{"formula": "[Ge(HPO4)(H2PO4)(OH)3(H2O)]²⁻ dianion in the aqueous phase", "case": "octahedral, singlet, ligand bound by 2 phosphoryl O, protonated at phosphoryl O ×3; ligand, in any protonation state: phosphate", "xc": "ωB97M-V/SMD//B3LYP-D4 with no outer waters", "orbital energy of the HOMO [eV]": -10.107, "E(LUMO) (may correspond to a diffuse state) [eV]": 0.719, "continuum solvation energy [kJ/mol]": -809.0, "dipole moment relative to the centre of mass [D]": 15.95}
{"formula": "added Ge atom in a-Ta4N", "case": "inserted into the largest voids, then relaxed, average over sites", "xc": "RPBE on r2SCAN geometries", "remark": "the same calculation in r2SCAN missed its lab check; a learned potential made the glass; other atoms move most in some hops; single hops understate the barrier to diffusion", "activation energy of the lowest-barrier elementary jump [eV]": 1.94, "saddle-point solution energy of the lowest-barrier hop vs. bulk Ge [eV]": 1.05}
{"formula": "first transition state in the aqueous cleavage of the Si-Si bond of SiH2F-SiH3 (a cluster model of silicon) by water (helped by NH3)", "case": "3 further explicit waters, etchant at 1 mol/L, associative path; at this point: Si-O forms and 2 H transfers", "xc": "ωB97M-V/SMD//B3LYP-D4", "Wiberg bond order (WBO) of the silicon–silicon bond to the leaving group": 0.95, "IAO net charge q(Si) of the central atom [e]": 0.91, "leaving-silicon IAO charge [e]": 0.31, "WBI of the forming Si–O bond": 0.39}
{"formula": "an extra Ta atom in amorphous Si2N2O", "case": "charge 0, mean over cells' lowest sites", "xc": "HSE06 on r2SCAN geometries", "remark": "not checked against measurements; a learned potential made the glass; the guest binds to a flaw of the glass in some cells", "insertion energy relative to an isolated Ta atom [eV]": -5.54}
{"formula": "the aqueous cleavage of the Ti-N bond of Ti(OH)3-NHTi(OH)3 (a cluster model of the oxidised surface of a nitride of Ti) by NH3", "case": "3 further explicit waters, etchant at 1 mol/L, a path on which the metal first binds the new group", "xc": "ωB97M-V/SMD//B3LYP-D4", "remark": "this method missed its lab check; the metal has fewer neighbors than in many solids, so may react far more easily than its film; the metal may hold too few waters; ωB97M-V's barriers on metals are below measured ones; forms with a further bridge, which can be much lower, were left out", "Gibbs free energy barrier at 25 °C (largest rise from the reactants or any preceding minimum) [kJ/mol]": 24.8, "common logarithm of the transition-state theory (TST) rate per bond per second in 1 molar etchant at 25 °C": 8.4}
{"formula": "the reaction SiH2I2* → SiHI2* + H* on Co/Si-terminated CoSi(100) precovered with 1.9 (EtCp) per nm²", "case": "1.56 nm² cell", "xc": "r2SCAN+rVV10//rev-vdW-DF2", "remark": "the same calculation in rev-vdW-DF2 missed its lab check on clean surfaces' barriers; the slab's lower magnetic state isn't used", "activation barrier for the back reaction starting from separately adsorbed products [eV]": 0.19, "apparent activation energy relative to the gas-phase reactant [eV]": -2.31}
{"formula": "HfZrO4 (hafnium zirconium oxide)", "sg": "P2_1", "case": "point defect Li_{i}, chemically ordered alloy", "xc": "DD-RSH-CAM", "nearest-neighbor Li-O distance (charge state +1) [Å]": 1.77, "nearest-neighbor Li-O distance (charge state 0) [Å]": 1.79}
{"formula": "clean zb ZnS(110) slab", "case": "etch step XeF2(g) → F (on 1 Zn) + XeF (on 1 S) (XeF2 breaking its Xe-F bond), 1.22 nm² slab cell", "xc": "RPBE//r2SCAN+rVV10", "remark": "not checked against measurements", "E_ads before reaction (negative = bound) [eV]": -0.04, "reaction energy ΔEr from the isolated reactants to the product [eV]": 0.10}